Simulation summary

BaSrHf3S8 in Cm by DFT-HSE06 (remark: doubtful: it includes the strain energy of another functional's geometry) → ΔH_mix relative to Sr2Hf3S8 (C2/m) and Ba2Hf3S8 (C2/m) 3.083 meV per atom